{"compound": "(-111) surface of β-ZrF₄", "system": "reaction ZrBr3* + F* + SiBr4(g) → ZrBr4* + SiFBr3(g) at a top Zr atom (originally bonded to 6 F), surface unit cell of 1.80 nm²", "method": "ωB97M-V//r²SCAN+rVV10", "remark": "not checked against measurements; a state may be metastable", "reaction energy for uptake of the ligand [eV]": 0.29}
{"compound": "amorphous InGaZnO_x (In/Ga/Zn molar ratio 10/1/1)", "system": "In atom (neighbours O at 2.13, 2.15, 2.18, 2.36 and 2.41 Å; H at 1.84 Å; nearest metal In at 3.00 Å; 1.84 Å from the defect) at an O vacancy holding one H (charge -1; as H on metal; the missing O was bonded to 3 In; nearest metals In at 1.8 Å, In at 2.2 Å, In at 2.2 Å, In at 2.9 Å and In at 3.6 Å)", "method": "r²SCAN ΔSCF", "remark": "not checked against measurements; a learned potential made the glass; it may ionize in a larger cell; metals trap two of the electrons, and in HSE06 such forms are almost never as stable as charge +1; without the cell's charged background, about 0.2 eV higher per unit of positive charge", "In 3d binding energy relative to the average for indium in the defect-free film [eV]": 0.07}
{"compound": "monoclinic hafnia", "system": "pair made of yttrium on the hafnium site and silicon on the hafnium site, charge 0, spin 1/2, about C1 symmetry, nucleus: O with 1 Si at 1.74 Å, 1 Hf at 2.24 Å and 1 Y at 2.77 Å, 2.13 Å from the atom with the most spin", "method": "HSE", "remark": "a lower, rearranged state exists", "p contribution to the site's PAW-sphere spin magnetisation [electrons]": 0.396}
{"compound": "aluminum nitride", "system": "pair made of a vacant aluminum site and sulfur on the nitrogen site, charge +1, spin 3/2, about Cs symmetry, nucleus: S with 3 Al at 2.26 to 2.30 Å, part of the defect, 2.93 Å from the atom with the most spin", "method": "DD-PBE0 on HSE06 geometries", "remark": "the ground state is unsure; the isotropic part lacks core polarization", "A_iso(³³S) [MHz]": 33.2, "³³S axial hyperfine coupling constant b (where A∥ = a + 2b) [MHz]": 3.49}
{"compound": "sinoite (disilicon dinitride oxide)", "system": "pair made of a nitrogen-on-oxygen antisite and boron on the silicon site, charge +1, spin 1/2, about C1 symmetry, nucleus: N with 3 Si at 1.66 to 1.75 Å, 2.99 Å from the atom with the most spin", "method": "HSE", "p contribution to the site's PAW-sphere spin magnetisation [electrons]": 0.010}
{"compound": "CoSi₂(111) (Si/Co/Si trilayer termination) + 3.6 Br/nm² (adsorbed on the bare surface)", "system": "reaction HBr(g) → Br(surface) + 1/2 H2(g), surface unit cell of 1.10 nm²", "method": "rev-vdW-DF2//r²SCAN+rVV10", "remark": "not checked against measurements", "mean energy change of the reaction on going from zero to this coverage [eV]": -1.18}
{"compound": "VN/Al₀.₈₆Sc₀.₁₄N/VN stack in short circuit ((0001)-oriented wurtzite film, V-terminated (111) electrodes)", "system": "film thickness 8 cation planes, less abundant cation ordered in zigzag chains, rock-salt-structured VN strained in-plane to match the film, atomically sharp interfaces, single-domain state", "method": "RPBE on r²SCAN+rVV10 geometries", "remark": "the same calculation in r2SCAN+rVV10 missed its lab check; includes any change in the interface's bonding", "electron barrier change ΔΦn upon polarization switching (away from the electrode minus toward it) [eV]": -0.88}
{"compound": "Al(C₂H₅)₂(C5H7O2) at the Al/Ru-terminated RuAl (110) surface", "system": "acac: acetylacetonate", "method": "rev-vdW-DF2", "remark": "this method missed its lab check", "adsorption energy, with more negative values meaning stronger binding [eV]": -2.54, "E_form using solid Al and CH₄, H₂O and H₂ gases as references [eV]": 3.70}
{"compound": "ruthenium", "space_group": "P6₃/mmc, No. 194", "system": "ordered substitutional alloy with Ir occupying 1/16 of the Ru sites, electrically neutral P-6m2 cell of Ru₁₅Ir, tensile test along [0001], fully relaxed apart from the imposed strain", "method": "RPBE", "σ_true (tension, ε = 1%) [GPa]": 5.16, "σ_true (tension, ε = 2.5%) [GPa]": 12.4, "σ_true (tension, ε = 5%) [GPa]": 23.4, "σ_true (tension, ε = 7.5%) [GPa]": 32.5, "σ_true (tension, ε = 8.8%) [GPa]": 36.2, "σ_true (tension, ε = 10%) [GPa]": 38.6}
{"compound": "gas-phase ion-pair formation e⁻ + CoCp(C2Me2) → CoCp⁻ + MeC≡CMe⁺ + e⁻", "system": "C2Me2: 2-butyne", "method": "ωB97M-V//ωB97X-D3(BJ)", "remark": "not checked against measurements; a ground state's spin is unsure; a structure keeps a stray imaginary mode", "0 K thermochemical limit for the reaction [eV]": 10.47}
{"compound": "CoCl₂(10-14) with a single CoCl₂ unit added", "system": "reaction Co(CH3CN)* + 2 Cl* → CoCl2(CH3CN)(g) at the added Co atom (originally bonded to 4 Cl), surface unit cell of 1.49 nm²", "method": "r²SCAN+rVV10", "remark": "not checked against measurements", "E_des of the etch product [eV]": 2.07}
{"compound": "bare rutile SnO2(110)", "system": "ordered monolayer of the amine C12H27N (R-NH2 → RNH2*, R = dodecyl), 3.11 molecules per nm², 2 per cell", "method": "optB88-vdW on rev-vdW-DF2 geometries", "remark": "not checked against measurements; sensitive to the slab's thickness", "reaction energy per molecule relative to the uncoated surface and gas-phase molecules (negative = favorable) [eV]": -3.15}